Q: What does rSCAN give for rhombohedral BiGaO₆Zn₂ (R3)?
A: The harmonic mean of the directional hole effective masses is 2.352 mₑ.

Q: What does PET-OMAD-S (machine-learned potential) give for Au3Ag2In (P-6m2)?
A: The elastic stiffness constant C44 is 34.75 GPa, the Poisson's ratio (Hill) is 0.411, the longitudinal sound speed in the polycrystalline material is 3.183 km s⁻¹, the speed of sound (shear waves, polycrystal) is 1.236 km s⁻¹ and the elastic Debye temperature θD is 160.1 K.